Calculated properties

According to r²SCAN, Fe13Sn3 (Pm-3m) has a D$_{calc}$ of 8.41 g/cm³, a decomposition energy (negative if stable) of 66 meV/atom, an E$_{coh}$ of 4.34 eV per atom and a N(E$_{F}$) of 0.49 per eV per atom.

According to r²SCAN, Nb$_{5}$SiB$_{2}$ T2 phase has a D$_{calc}$ of 7.52 g/cm³, a decomposition energy (negative if stable) of -25 meV/atom, an E$_{coh}$ of 6.88 eV per atom and a N(E$_{F}$) of 0.37 per eV per atom.

At the r2SCAN+U+rVV10 level, gadolinium vanadium oxide (GdV$_{2}$O$_{4}$) (Fddd) shows a D$_{calc}$ of 6.73 g/cm³ and a decomposition energy (negative if stable) of 59 meV/atom.

At the r²SCAN level, monoclinic yttrium oxide hydroxide shows a D$_{calc}$ of 4.58 g/cm³, a decomposition energy (negative if stable) of -25 meV/atom and an E$_{coh}$ of 5.90 eV per atom.

At the r²SCAN level, hafnium zirconium germanide (Hf$_{3}$Zr$_{2}$Ge$_{3}$) (P6$_{3}$/mcm) shows a D$_{calc}$ of 10.08 g/cm³, a decomposition energy (negative if stable) of 28 meV/atom, an E$_{coh}$ of 6.07 eV per atom and a N(E$_{F}$) of 0.41 per eV per atom.

At the r²SCAN level, strontium copper oxide (Sr$_{2}$Cu$_{3}$O$_{5}$) (Cmmm) shows a D$_{calc}$ of 5.63 g/cm³, a decomposition energy (negative if stable) of 7 meV/atom and an E$_{coh}$ of 4.65 eV per atom.

At the r²SCAN level, Li$_{2}$MgGeO$_{4}$ (lithium magnesium germanate) (Pc) shows a D$_{calc}$ of 3.34 g/cm³, a decomposition energy (negative if stable) of -9 meV/atom and an E$_{coh}$ of 4.85 eV per atom.

At the r2SCAN+rVV10 level, Bi$_{4}$Se$_{3}$S$_{3}$ (Pmc2$_{1}$) shows a D$_{calc}$ of 7.30 g/cm³, a decomposition energy (negative if stable) of 11 meV/atom and an E$_{coh}$ of 3.19 eV per atom.